Relaxed structures from a DFT study of these cases:
- C on O's site with added H near the interface of amorphous SiO2 on β-Ga2O3(-201)
- C on O's site near the interface of amorphous SiO2 on β-Ga2O3(-201)

They can include metastable forms and reference structures, such as a clean host or a free molecule. Learned potentials proposed many of the starting structures, and made any amorphous part.

A periodic cell (CGa60O155Si33, charge +4), relaxed in r2SCAN:
249
Lattice="10.5862 0 0 0.3246 10.5813 0 0 0 27.0751" pbc="T T T"
Ga 4.105 6.745 0.246
Ga 7.991 0.543 0.294
Ga 10.266 2.858 0.54
Ga 1.763 4.714 0.634
O 9.757 1.089 0.809
O 8.049 9.347 0.832
O 3.504 5.113 0.888
O 5.808 7.105 0.886
O 9.005 6.537 1.021
O 2.042 0.318 1.197
O 1.38 3.027 1.184
Ga 6.374 8.782 1.18
O 10.78 8.857 1.208
O 3.043 7.933 1.324
O 6.939 1.576 1.363
O 4.084 2.333 1.442
O 6.286 4.444 1.434
O 5.127 10.046 1.444
O 9.084 3.821 1.53
O 0.848 5.91 1.675
Ga 0.14 0.046 2.198
Ga 5.301 1.152 2.238
Ga 7.442 3.188 2.197
Ga 4.554 4.028 2.178
Ga 9.042 8.386 2.175
Ga 6.574 6.068 2.312
Ga 1.481 7.498 2.344
Ga 3.513 9.55 2.313
Ga 2.454 2.041 2.382
Ga 9.696 5.418 2.47
O 7.196 7.955 2.923
O 9.518 9.993 3.191
O 0.771 1.452 3.32
O 1.72 9.238 3.263
O 3.462 0.668 3.407
O 5.765 2.818 3.385
O 7.97 5.304 3.419
O 5.105 5.6 3.431
O 10.056 7.245 3.38
O 3.003 3.59 3.463
O 6.309 0.081 3.603
O 8.479 2.267 3.614
O 4.49 8.515 3.669
O 10.678 4.376 3.75
O 2.289 6.51 3.79
Ga 8.013 0.558 4.014
Ga 10.191 2.656 4.077
Ga 6.182 8.994 4.149
Ga 1.829 4.772 4.158
Ga 4.032 6.828 4.188
Ga 1.58 9.283 5.109
Ga 3.39 0.857 5.22
Ga 5.579 3.008 5.158
Ga 7.764 5.16 5.231
Ga 9.959 7.207 5.214
O 5.041 1.359 5.845
O 7.244 3.511 5.841
O 7.911 0.613 5.92
O 9.424 5.597 5.936
O 1.015 7.704 5.897
O 3.174 9.792 5.882
O 0.413 10.47 5.909
O 10.064 2.755 6.001
O 8.755 8.363 6.012
O 6.029 9.101 6.021
O 2.237 2.034 6.084
O 1.662 4.843 6.077
O 6.593 6.332 6.051
O 3.859 6.953 6.073
O 4.508 4.069 6.256
Ga 6.111 0.254 6.945
Ga 0.649 1.444 6.86
Ga 8.318 2.376 6.947
Ga 9.413 9.938 6.854
Ga 2.08 6.566 7.018
Ga 4.263 8.738 7.022
Ga 2.8 3.594 7.088
Ga 10.465 4.482 7.082
Ga 5.048 5.752 7.063
Ga 7.216 7.829 7.065
O 9.557 1.072 7.911
O 6.767 1.789 7.938
O 7.658 9.632 7.988
O 3.25 5.358 8.094
O 5.471 7.559 8.075
O 2.771 8.06 8.135
O 4.815 10.293 8.114
O 1.027 3.273 8.159
O 8.913 3.855 8.17
O 0.522 6.019 8.179
O 10.383 8.929 8.321
O 3.749 2.539 8.403
Ga 5.495 2.992 8.376
O 6.028 4.73 8.394
O 8.169 6.76 8.447
O 1.503 0.422 8.494
Ga 9.896 7.216 8.828
Ga 1.565 9.162 8.822
Ga 7.745 5.029 8.927
Ga 3.32 0.848 8.992
Ga 10.24 0.701 9.54
Ga 7.64 9.903 9.783
Ga 3.078 5.602 9.9
Ga 5.247 7.875 9.88
Ga 0.844 3.504 9.996
O 6.14 0.719 10.37
O 5.781 2.9 10.39
O 4.76 6.145 10.417
O 6.948 8.342 10.473
O 9.236 10.412 10.473
O 2.545 3.969 10.615
O 0.398 1.86 10.704
O 1.979 6.873 10.714
O 9.741 7.347 10.742
O 1.233 9.527 10.669
O 4.153 9.052 10.761
O 3.176 1.179 10.865
C 6.287 1.863 10.932
O 7.512 5.026 10.906
O 10.278 4.635 11.026
Ga 7.959 7.247 11.646
Ga 5.702 5.217 11.703
Ga 0.504 6.25 11.69
Ga 10.197 9.244 11.69
Ga 2.635 8.394 11.764
Ga 1.409 0.795 12.017
Ga 3.404 2.874 11.977
Ga 4.462 10.496 12.135
Ga 8.765 4.356 12.202
O 6.368 6.665 12.606
O 8.622 8.786 12.552
O 4.295 4.444 12.694
O 10.36 0.202 12.765
O 0.694 7.925 12.849
O 2.791 10.014 12.778
O 4.608 1.632 12.918
Ga 6.385 2.019 12.909
O 1.899 2.369 13.007
O 1.476 5.198 12.971
O 8.911 6.062 13.047
O 3.65 7.288 12.967
O 5.68 9.498 13.202
O 9.639 3.045 13.292
O 7.021 3.717 13.431
Ga 3.138 5.695 13.642
O 7.517 0.761 13.689
Ga 9.299 1.266 13.718
Ga 0.801 3.64 13.731
Ga 5.317 7.741 13.749
Ga 7.44 9.531 13.699
Si 0.59 7.969 14.502
Si 8.419 6.692 14.55
O 7.328 7.906 14.606
O 0.918 9.464 14.979
Si 7.043 3.992 15.103
O 1.658 6.895 15.052
O 9.773 7.397 15.089
O 7.857 5.372 15.323
O 0.647 4.293 15.411
O 4.753 7.314 15.401
O 9.407 0.631 15.584
O 5.519 4.071 15.617
O 3.122 5.159 15.594
O 7.722 2.638 15.689
Si 1.48 5.544 15.972
Si 0.621 10.498 16.18
O 1.273 1.176 16.356
O 3.253 2.842 16.441
Si 8.169 1.331 16.548
Si 4.155 4.162 16.486
Si 4.836 8.097 16.792
O 6.966 0.327 16.884
O 3.911 9.451 16.865
O 6.388 8.515 17.093
Si 2.202 2.057 17.397
O 0.968 5.968 17.399
O 0.471 9.607 17.477
O 9.027 1.707 17.824
O 4.391 4.659 17.988
O 4.262 7.206 18.021
Si 6.798 9.771 18.021
O 8.189 4.14 18.189
O 3.151 1.14 18.288
Si 3.852 10.167 18.347
O 1.325 3 18.361
O 6.487 6.104 18.744
O 9.167 6.439 18.723
Si 0.2 6.302 18.816
O 5.42 10.121 18.84
Si 4.877 5.976 18.869
Si 8.532 2.76 18.965
Si 0.992 9.264 19.004
O 8.052 9.484 18.988
Si 7.919 5.469 19.107
O 2.579 9.533 19.143
O 0.779 7.705 19.304
O 7.127 2.217 19.549
Si 0.701 3.486 19.806
O 0.605 5.099 19.79
O 10.539 10.151 19.876
O 9.79 2.874 19.956
Si 8.992 9.786 20.296
O 4.333 5.977 20.375
O 7.876 4.962 20.63
Si 6.901 1.58 21.045
O 7.992 0.404 21.11
O 1.566 3.049 21.063
O 5.393 1.034 21.183
O 9.129 8.52 21.286
O 3.278 10.383 21.724
Si 7.291 4.358 22.034
Si 4.403 5.635 21.99
O 7.33 2.739 22.076
Si 4.152 0.841 22.208
O 5.734 4.742 22.182
Si 2.367 3.367 22.44
O 3.047 4.831 22.382
O 3.556 2.298 22.505
O 0.908 8.823 22.511
Si 9.857 8.646 22.745
Si 2.168 9.822 22.831
O 4.541 6.929 22.953
O 8.274 4.938 23.157
O 1.184 0.598 23.388
O 9.277 10 23.438
O 4.768 0.303 23.599
O 9.379 7.339 23.568
O 1.364 3.161 23.725
O 3.099 9.198 23.991
Si 8.29 6.245 24.107
O 6.773 6.732 24.222
Si 0.834 1.781 24.4
Si 5.229 7.143 24.438
O 9.834 1.631 24.702
Si 4.422 9.884 24.662
Si 8.961 0.233 24.828
O 5.423 8.681 24.976
O 7.623 0.659 25.599
O 8.715 5.799 25.588
O 4.306 6.44 25.555
O 1.506 1.525 25.883
O 9.927 9.7 25.859
O 3.693 0.093 26.026
O 0.275 7.212 26.269
O 1.815 9.408 26.281
Si 2.203 0.242 26.616
Si 0.389 8.777 26.619
O 10.726 4.606 26.659
Si 9.814 6.032 26.709

A periodic cell (CGa60O155Si33, charge +2), relaxed in r2SCAN:
249
Lattice="10.5862 0 0 0.3246 10.5813 0 0 0 27.0751" pbc="T T T"
Ga 4.109 6.816 0.29
Ga 8.006 0.589 0.351
Ga 10.277 2.895 0.611
Ga 1.772 4.761 0.676
O 9.788 1.116 0.831
O 3.521 5.161 0.879
O 5.826 7.162 0.902
O 8.061 9.39 0.875
O 8.993 6.555 1.045
O 2.068 0.339 1.217
O 1.422 3.045 1.159
O 10.787 8.883 1.243
Ga 6.387 8.832 1.272
O 6.96 1.631 1.408
O 3.05 7.993 1.364
O 4.118 2.38 1.471
O 6.303 4.483 1.461
O 5.144 10.104 1.494
O 9.091 3.863 1.57
O 0.849 5.972 1.686
Ga 0.173 0.077 2.245
Ga 4.567 4.085 2.209
Ga 9.056 8.434 2.224
Ga 5.324 1.204 2.303
Ga 7.458 3.238 2.275
Ga 6.59 6.109 2.334
Ga 2.484 2.093 2.408
Ga 1.494 7.545 2.402
Ga 3.534 9.602 2.381
Ga 9.709 5.462 2.522
O 7.213 7.994 2.96
O 9.546 10.036 3.224
O 0.804 1.506 3.324
O 1.732 9.302 3.31
O 3.498 0.735 3.449
O 5.794 2.867 3.433
O 3.011 3.658 3.445
O 7.972 5.322 3.449
O 5.105 5.664 3.428
O 10.056 7.283 3.409
O 6.354 0.107 3.633
O 8.529 2.29 3.658
O 0.135 4.394 3.748
O 4.534 8.546 3.675
O 2.321 6.542 3.792
Ga 8.051 0.587 4.088
Ga 10.239 2.684 4.155
Ga 1.855 4.819 4.219
Ga 4.048 6.878 4.245
Ga 6.206 9.035 4.217
Ga 5.604 3.073 5.215
Ga 1.581 9.402 5.187
Ga 3.425 0.937 5.279
Ga 7.783 5.226 5.279
Ga 9.955 7.311 5.263
O 5.094 1.417 5.89
O 7.277 3.56 5.879
O 9.461 5.657 5.918
O 1.036 7.775 5.87
O 3.235 9.846 5.864
O 0.106 0.018 5.984
O 7.934 0.663 5.972
O 10.119 2.821 6.048
O 8.752 8.489 6.014
O 2.293 2.139 6.11
O 1.695 4.921 6.101
O 6.603 6.406 6.059
O 3.856 7.029 6.106
O 6.034 9.15 6.063
O 4.495 4.202 6.173
Ga 8.382 2.418 6.948
Ga 6.144 0.282 7.009
Ga 9.439 10.027 6.987
Ga 0.728 1.534 7.05
Ga 2.879 3.682 7.12
Ga 10.515 4.554 7.097
Ga 5.053 5.817 7.087
Ga 2.086 6.677 7.076
Ga 7.225 7.928 7.105
Ga 4.237 8.809 7.117
O 9.554 1.183 7.996
O 6.862 1.781 8.014
O 3.278 5.422 8.127
O 0.547 6.082 8.147
O 5.449 7.558 8.099
O 2.698 8.204 8.135
O 7.616 9.678 8.1
O 1.105 3.324 8.154
O 8.936 3.945 8.183
O 4.905 10.356 8.15
O 1.725 0.508 8.348
O 8.244 6.855 8.343
O 10.413 8.982 8.279
O 6.083 4.752 8.374
O 3.931 2.643 8.47
Ga 5.683 3.006 8.525
Ga 9.956 7.299 8.816
Ga 7.781 5.185 8.905
Ga 1.522 9.411 8.853
Ga 3.404 0.936 8.981
Ga 9.253 1.425 9.808
Ga 5.248 7.727 9.936
Ga 0.905 3.432 10.011
Ga 3.101 5.549 9.962
Ga 7.361 9.93 9.961
O 6.717 2.937 10.481
O 4.806 6 10.476
O 6.931 8.209 10.472
O 9.08 10.36 10.453
O 0.309 1.806 10.591
O 2.59 3.9 10.617
C 7.963 2.765 10.661
O 9.809 7.362 10.686
O 4.152 8.948 10.707
O 1.282 9.489 10.703
O 3.123 1.18 10.806
O 7.538 5.37 10.799
O 2.017 6.806 10.757
O 10.351 4.624 10.934
O 5.989 0.439 11.056
Ga 7.993 7.114 11.573
Ga 10.165 9.243 11.572
Ga 0.491 6.223 11.688
Ga 2.642 8.389 11.763
Ga 1.403 0.697 11.851
Ga 5.743 5.162 11.86
Ga 3.355 2.837 12.045
Ga 8.786 4.141 11.967
Ga 4.591 10.462 11.956
Ga 6.325 1.736 12.496
O 8.655 8.661 12.509
O 10.358 0.154 12.697
O 4.223 4.441 12.731
O 6.383 6.6 12.744
O 2.886 10.03 12.699
O 0.699 7.874 12.824
O 4.581 1.668 12.863
O 8.937 5.921 12.932
O 1.813 2.31 12.95
O 1.432 5.156 12.998
O 3.64 7.285 12.998
O 6.838 3.552 13.214
O 5.647 9.461 13.286
O 9.622 3.019 13.372
O 7.533 0.709 13.489
Ga 9.295 1.233 13.631
Ga 3.089 5.692 13.621
Ga 7.443 9.448 13.584
Ga 0.767 3.588 13.745
Ga 5.302 7.719 13.794
Si 8.376 6.569 14.409
Si 0.535 7.881 14.455
O 7.385 7.869 14.613
Si 6.919 3.857 14.869
O 9.765 7.186 15.015
O 0.812 9.385 14.961
O 7.743 5.234 15.119
O 1.655 6.88 15.06
O 0.658 4.237 15.445
O 4.761 7.241 15.444
O 9.327 0.564 15.536
O 5.443 3.978 15.526
O 7.616 2.549 15.553
O 3.097 5.141 15.606
Si 1.46 5.521 15.957
Si 0.534 10.446 16.132
O 1.188 1.13 16.324
O 3.194 2.802 16.422
Si 4.122 4.111 16.432
Si 8.087 1.296 16.452
Si 4.809 8.048 16.807
O 6.903 0.297 16.877
O 3.88 9.403 16.86
O 6.35 8.472 17.151
Si 2.125 2.021 17.348
O 0.941 5.96 17.388
O 0.416 9.584 17.461
O 8.938 1.714 17.731
O 4.4 4.604 17.942
O 4.206 7.168 18.038
Si 6.748 9.764 18.024
O 8.117 4.132 18.173
O 3.059 1.1 18.258
O 1.269 2.966 18.339
Si 3.802 10.139 18.322
O 9.114 6.432 18.692
Si 4.834 5.92 18.84
O 6.441 6.094 18.763
Si 10.734 6.288 18.776
O 5.364 10.132 18.835
Si 8.462 2.732 18.898
Si 0.951 9.237 18.973
O 7.995 9.501 19.019
Si 7.876 5.459 19.089
O 2.539 9.49 19.131
O 0.718 7.684 19.301
O 7.079 2.183 19.535
Si 0.621 3.463 19.762
O 0.519 5.075 19.756
O 9.719 2.831 19.895
O 10.517 10.132 19.864
Si 8.973 9.789 20.297
O 4.291 5.906 20.354
O 7.861 4.97 20.625
Si 6.901 1.566 21.041
O 8.026 0.426 21.125
O 1.45 3.065 21.059
O 5.419 0.957 21.213
O 9.099 8.535 21.309
O 3.278 10.332 21.718
Si 7.279 4.359 22.022
Si 4.378 5.607 21.97
O 7.311 2.74 22.063
Si 4.123 0.835 22.176
O 5.718 4.729 22.18
O 3.527 2.31 22.319
Si 2.324 3.362 22.389
O 3.013 4.822 22.372
O 0.882 8.809 22.535
Si 9.825 8.653 22.767
Si 2.155 9.802 22.83
O 4.519 6.902 22.934
O 8.263 4.929 23.155
O 1.182 0.598 23.344
O 9.264 10.007 23.477
O 4.651 0.427 23.644
O 9.331 7.344 23.581
O 1.398 3.135 23.725
O 3.079 9.198 24.006
Si 8.27 6.224 24.126
O 6.737 6.657 24.25
Si 0.873 1.754 24.404
Si 5.216 7.163 24.411
O 9.877 1.619 24.729
Si 4.412 9.894 24.652
O 5.492 8.729 24.792
Si 8.974 0.243 24.87
O 7.65 0.7 25.645
O 8.72 5.792 25.602
O 4.274 6.581 25.576
O 1.597 1.481 25.849
O 9.929 9.705 25.89
O 4.057 10.57 26.084
O 0.253 7.228 26.287
O 1.813 9.399 26.308
Si 2.237 0.211 26.648
O 10.726 4.63 26.697
Si 9.803 6.043 26.745
Si 0.385 8.784 26.66

A periodic cell (CGa60O155Si33, charge +2), relaxed in r2SCAN:
249
Lattice="10.5862 0 0 0.3246 10.5813 0 0 0 27.0751" pbc="T T T"
Ga 7.999 0.596 0.335
Ga 4.111 6.803 0.294
Ga 10.277 2.899 0.589
Ga 1.775 4.759 0.66
O 9.779 1.123 0.816
O 3.518 5.155 0.883
O 5.834 7.165 0.876
O 8.064 9.396 0.854
O 8.993 6.565 1.034
O 2.062 0.356 1.205
O 1.415 3.051 1.152
Ga 6.388 8.837 1.238
O 10.78 8.903 1.23
O 3.046 7.992 1.343
O 6.95 1.64 1.381
O 6.306 4.48 1.432
O 4.116 2.38 1.454
O 9.085 3.87 1.534
O 5.143 10.107 1.459
O 0.843 5.977 1.657
Ga 0.15 0.094 2.239
Ga 7.456 3.24 2.249
Ga 4.575 4.079 2.201
Ga 9.046 8.454 2.221
Ga 5.324 1.21 2.284
Ga 6.602 6.109 2.298
Ga 3.533 9.607 2.346
Ga 2.48 2.093 2.391
Ga 1.482 7.55 2.377
Ga 9.706 5.462 2.497
O 7.212 8.002 2.936
O 9.525 10.058 3.226
O 0.796 1.513 3.315
O 1.728 9.305 3.276
O 3.498 0.729 3.423
O 5.794 2.874 3.425
O 3.006 3.654 3.42
O 7.977 5.326 3.421
O 5.107 5.671 3.375
O 10.066 7.296 3.383
O 6.354 0.118 3.608
O 8.523 2.301 3.626
O 10.713 4.395 3.721
O 4.528 8.556 3.65
O 2.31 6.544 3.771
Ga 8.029 0.62 4.108
Ga 10.224 2.69 4.147
Ga 1.851 4.814 4.181
Ga 4.05 6.874 4.189
Ga 6.205 9.045 4.187
Ga 1.575 9.394 5.138
Ga 3.437 0.927 5.249
Ga 5.613 3.079 5.223
Ga 9.956 7.308 5.232
Ga 7.795 5.209 5.251
O 0.086 0.011 5.906
O 5.095 1.417 5.865
O 7.286 3.557 5.872
O 9.47 5.661 5.891
O 1.032 7.781 5.861
O 8.748 8.512 5.939
O 3.208 9.851 5.852
O 7.897 0.735 6.01
O 10.091 2.807 6.036
O 6.614 6.408 5.998
O 3.868 7.023 6.046
O 6.036 9.178 6.028
O 2.283 2.121 6.062
O 4.451 4.239 6.06
O 1.674 4.899 6.062
Ga 0.704 1.538 6.946
Ga 9.419 10.039 6.9
Ga 5.072 5.785 7.027
Ga 2.101 6.629 6.986
Ga 7.225 7.938 7.034
Ga 4.285 8.79 7.011
Ga 6.108 0.376 7.079
Ga 8.31 2.454 7.079
Ga 2.904 3.655 7.074
Ga 10.515 4.538 7.069
O 9.591 1.123 7.987
O 3.265 5.402 8.049
O 5.476 7.571 8.019
O 7.638 9.704 8.033
O 1.091 3.299 8.129
O 8.959 3.958 8.142
O 0.565 6.084 8.137
O 2.773 8.121 8.088
O 4.855 10.342 8.107
O 6.774 1.885 8.167
O 6.074 4.757 8.318
O 8.264 6.88 8.264
O 10.418 9.002 8.253
O 1.63 0.489 8.355
O 3.899 2.615 8.377
Ga 7.779 5.195 8.8
Ga 9.958 7.298 8.804
Ga 1.61 9.286 8.762
Ga 3.363 0.941 8.94
Ga 5.584 3.086 8.931
Ga 10.114 0.612 9.657
Ga 5.214 7.813 9.829
Ga 2.994 5.61 9.854
Ga 7.437 9.911 9.866
Ga 0.9 3.436 9.979
O 4.66 6.146 10.379
O 6.915 8.206 10.393
O 1.06 9.727 10.516
O 9.059 10.404 10.546
O 2.55 3.982 10.596
O 4.07 8.975 10.631
O 0.326 1.861 10.696
O 7.648 5.343 10.668
O 1.946 6.906 10.701
O 9.796 7.366 10.683
O 5.934 0.37 10.804
O 3.11 1.182 10.769
O 5.483 3.34 10.81
O 10.337 4.624 10.923
Ga 7.892 7.088 11.534
Ga 5.521 5.079 11.594
Ga 0.482 6.239 11.678
Ga 10.128 9.19 11.654
Ga 2.705 8.315 11.793
Ga 1.44 0.765 11.946
Ga 3.558 2.822 11.927
Ga 8.805 4.343 11.925
Ga 4.569 10.43 11.917
Ga 6.366 1.606 12.092
O 8.584 8.602 12.498
C 7.36 3.211 12.624
O 6.328 6.412 12.595
O 2.841 9.971 12.641
O 10.389 0.102 12.739
O 4.678 1.524 12.797
O 4.191 4.426 12.836
O 0.716 7.913 12.816
O 1.954 2.334 12.931
O 1.37 5.166 12.986
O 8.945 5.963 12.989
O 3.625 7.218 12.999
O 5.627 9.313 13.134
O 9.671 2.915 13.392
O 7.496 0.623 13.53
Ga 9.251 1.153 13.623
Ga 3.046 5.633 13.634
Ga 7.387 9.426 13.583
Ga 0.806 3.526 13.712
O 6.789 3.573 13.711
Ga 5.345 7.573 13.724
Si 8.435 6.61 14.459
O 7.3 7.781 14.543
Si 0.589 7.925 14.462
O 1.637 6.834 15.036
O 9.761 7.365 15.023
O 0.941 9.403 14.987
Si 7.043 3.977 15.331
O 7.929 5.318 15.348
O 0.704 4.198 15.418
O 4.757 7.247 15.41
O 9.372 0.538 15.593
O 3.106 5.15 15.721
O 7.725 2.598 15.796
O 5.56 4.142 15.897
Si 1.456 5.49 15.972
Si 0.597 10.45 16.156
O 1.246 1.135 16.35
O 3.277 2.788 16.494
Si 8.174 1.246 16.559
Si 4.107 4.154 16.602
Si 4.83 8.041 16.777
O 6.949 0.28 16.932
O 3.902 9.399 16.866
O 6.378 8.457 17.121
Si 2.178 2.005 17.389
O 0.866 5.954 17.367
O 0.463 9.579 17.477
O 9.019 1.623 17.857
O 4.246 7.174 18.03
Si 6.772 9.722 18.038
O 4.252 4.613 18.139
O 8.19 4.099 18.197
O 3.081 1.066 18.31
Si 3.825 10.102 18.345
O 1.304 2.959 18.359
O 9.102 6.422 18.735
O 6.433 6.014 18.757
Si 10.723 6.278 18.788
Si 4.82 5.953 18.907
O 5.389 10.076 18.855
Si 8.529 2.707 18.96
Si 0.972 9.222 18.993
O 8.014 9.441 19.032
Si 7.882 5.422 19.112
O 2.565 9.448 19.155
O 0.722 7.669 19.305
O 7.114 2.208 19.566
Si 0.678 3.465 19.788
O 0.554 5.074 19.762
O 10.53 10.114 19.88
O 9.776 2.838 19.965
Si 8.982 9.767 20.306
O 4.318 6.036 20.429
O 7.86 4.937 20.645
O 8.007 0.405 21.118
Si 6.901 1.567 21.056
O 1.546 3.072 21.06
O 5.399 1.003 21.191
O 9.114 8.518 21.321
O 3.273 10.37 21.727
Si 4.395 5.649 22.022
O 7.305 2.728 22.099
Si 7.276 4.348 22.051
Si 4.14 0.842 22.198
O 5.721 4.744 22.203
Si 2.358 3.375 22.429
O 3.039 4.839 22.404
O 3.55 2.309 22.451
O 0.895 8.823 22.543
Si 9.841 8.651 22.776
Si 2.161 9.823 22.842
O 4.537 6.936 22.989
O 8.259 4.935 23.174
O 1.181 0.611 23.369
O 9.259 10.005 23.467
O 4.737 0.348 23.612
O 9.363 7.339 23.591
O 1.371 3.162 23.722
O 3.096 9.213 24.005
Si 8.285 6.236 24.136
O 6.765 6.715 24.259
Si 0.842 1.782 24.401
Si 5.232 7.166 24.467
O 9.841 1.642 24.694
Si 4.422 9.903 24.669
Si 8.961 0.252 24.853
O 5.456 8.719 24.933
O 7.633 0.695 25.629
O 8.726 5.794 25.608
O 4.293 6.513 25.591
O 1.534 1.521 25.864
O 9.938 9.728 25.872
O 3.706 0.086 26.044
O 0.256 7.249 26.277
O 1.817 9.424 26.298
Si 2.215 0.253 26.636
Si 0.388 8.806 26.649
O 0.153 4.64 26.674
Si 9.817 6.054 26.743
